Within DD-r2SCANH, an As dopant on a Bi site in BiNO₅Sr (space group P1, no. 1) (1 in 4) is found to have a calculated widest band gap in the vicinity of the Fermi level of 4.514 eV and a calculated energy gap between occupied and unoccupied states of 4.514 eV.